Compound, Symmetry, Theory, Remark, Result
MnIrNiAl, Pmmm, r2SCAN, doubtful: it relaxed to a cell whose proportions differ from the given one's by over 8%, mean atomic volume 13.0 Å³/atom
Nb2Rh2InSb, I-42d, r2SCAN, doubtful, effective mass of electrons 0.25 m0